| Compound | Case | Method | Remark | Result |
|---|---|---|---|---|
| β-silicon carbide | point defect W$_{\mathrm{Si}}$, charge state +2, free-carrier scattering neglected | HSE06 (partly with r2SCAN force constants) + T-matrix and Boltzmann transport | the same calculation in r2SCAN missed its lab check on dopants that give free carriers; the defect's scattering is probably a little low; rough, as it's largely extrapolated to long waves; from a small supercell, whose images affect the defect strongly | lattice thermal conductivity at 300 K (1e21 defects/cm³) 44.3 W/(m K) |
| aluminum nitride | vacancy on N's site, defect charge +3, conc. 1E20 cm-3, w/o free-carrier scattering, directional avg. | HSE06 (partly with r2SCAN force constants) + T-matrix and Boltzmann transport | the same calculation in r2SCAN missed its lab check on dopants that give free carriers; the defect's scattering is probably a little low; a lower structure may have been missed; this charge state may not be the stable one | lattice thermal conductivity at 300 K (free paths limited by boundaries to 20 nm) 25.0 W/(m K); lattice thermal conductivity at 300 K (free paths limited by boundaries to 100 nm) 48.0 W/(m K); lattice thermal conductivity at 300 K (free paths limited by boundaries to 1000 nm) 81.9 W/(m K) |